DFT results

DFT-PBE gives Pt2SSeTe2 (Pm) (remark: doubtful: it includes the strain energy of another functional's geometry) an E_f of -0.29 eV per atom.
DFT-PBEsol gives Ca4Li7Al (P2/m) an E_f of -0.05 eV per atom.